Formula	System	Functional	Remark	log10 of the site-normalized net reaction rate in s⁻¹ at 150 °C, with competing channels neglected	log10 of the site-normalized net reaction rate in s⁻¹ at 250 °C, with competing channels neglected	log10 of the site-normalized net reaction rate in s⁻¹ at 350 °C, with competing channels neglected	log10 of the site-normalized net reaction rate in s⁻¹ at 450 °C, with competing channels neglected
methylated a-SiO2 slab modeling SiOCH, bearing 2.8 Si-CH3 groups and 1.4 OH groups per nm²	reaction OH* + HCOOH → O2CH* + H2O, 1.45 nm² cell, gas at 10 Pa	transition-state theory on HSE06-D3(BJ)//r²SCAN+rVV10	r2SCAN+rVV10 missed its lab check on sticking probabilities; one patch of a glass that a learned potential made; the saddle covers only part of the step; the slab may have a lower form	-4.0	-3.4	-3.0	-2.7